Crystal; Symmetry; Case; Theory; Result
orthorhombic InAl2As3; Cmc21; (110)-oriented surface; the study of adsorption in HSE06+D4 (starting from r2SCAN+rVV10's structures); "HSE06+D4 adsorption energy of oxygen 0.31 eV; HSE06+D4 adsorption energy of sulfur -0.18 eV; ΔE_O* − ΔE_S* at the HSE06-D4 level 0.49 eV"
hexagonal Ta2Ge2C; P63/mmc; (0001)-oriented surface, slab: large; the study of adsorption in HSE06+D4 (starting from r2SCAN's structures); HSE06+D4 adsorption energy of oxygen 0.06 eV